Crystal & Space group & System & Theory & Remark & Result \\
\hline
Ba2PbF6 & Immm & (001) surface, 6.4 Å film & SOGGA & - & calculated band gap 4.51 eV \\
Cs2Rb2Na4Se3S & I4mm & - & PBEsol & - & volume 30.8 Å³/atom \\
MgCd$_{2}$Se$_{3}$ & C2 & - & PBEsol & - & formation energy -0.70 eV/atom \\
Ir$_{8}$Pd (0 0 1) surface & I4/mmm & t$_{film}$ = 5.7 Å & PBEsol & doubtful & density of states within about 0.2 eV of the Fermi level 1.401 states/eV per atom \\
Ti$_{2}$C & I4$_{1}$/amd & Ta substitutional on Ti (TaTi), 1/16 substitution & HSE06 & - & substitution energy 0.14 eV \\
VRu$_{3}$Ge$_{2}$ (1 0 1) surface & P4/mmm & t$_{film}$ = 8.5 Å & r²SCAN & - & mean distance to the nearest neighbour 2.488 Å; distance between the film's outermost nuclei 7.543 Å; shortest distance between two atoms 2.352 Å \\
AgCd$_{2}$AlS$_{4}$ & I-42m & Sn substitutional on Al (SnAl), 1/4 substitution & r²SCAN & - & calculated widest gap near the Fermi level 1.143 eV; calculated gap between filled and empty levels 0.000 eV \\
BaAg2GeS4 & I222 & neutral Ag-on-Ba antisite, 32-atom cell, from the pure elements & r²SCAN & - & formation energy 5.77 eV \\
V$_{4}$Cr$_{5}$ (1 1 0) surface & I4/mmm & t$_{film}$ = 18.3 Å & r²SCAN & - & density of states within about 0.2 eV of the Fermi level 0.826 states/eV per atom \\
Au2In2SnBi & R3m & neutral Bi-on-In antisite (4-fold site), 24-atom cell & PBEsol & - & density of states within about 0.4 eV of the Fermi level 0.412 states/eV per atom \\
Sr$_{2}$Ir$_{2}$CuSi$_{3}$ (0 1 0) surface & Amm2 & t$_{film}$ = 10.5 Å & LDA & doubtful: it includes the strain energy of another functional's geometry & surface energy 1.65 J/m2 \\
rock-salt InAs & Fm-3m & - & r²SCAN & - & lattice constant a 5.684 Å \\